First-principles data

compound	system	method	remark	net spin on the atom (in its Voronoi cell) [electrons]
baddeleyite-type hafnium oxide	Hf-site Nb paired with a N interstitial defect, charge -1, spin 1/2, about C1 symmetry, nucleus: Hf with 7 O at 2.03 to 2.27 Å, 3.95 Å from the atom with the most spin	PBEsol on HSE06 geometries	this charge is never the stable one	0.007